Calculated properties

Formula & Symmetry & Case & Method & WF [eV] \\
\hline
(010)-oriented Nb₃Os₂CuSn₃ surface & Cc & - & r2SCAN & 4.42 \\
(112̄2)-oriented AcCuSi surface & P6̄m2 & - & r2SCAN & 3.20 \\
ThNTe & I4/mmm & (105) surface & r2SCAN+rVV10 & 4.84 \\
(101)-oriented AcRhSb surface & Pnma & - & r2SCAN & 2.49 \\
(123̄2)-oriented SrNi₁₂B₆ surface & R3̄m & spin-unpolarized & r2SCAN & 4.15 \\
(110)-oriented Heusler ScAu₂In surface & - & - & r2SCAN+rVV10 & 4.29 \\
BaRu4B4 & P42/n & (100) surface & r2SCAN & 4.28 \\
Li4La3Ge4 & Immm & (011) surface & PBE & 3.11 \\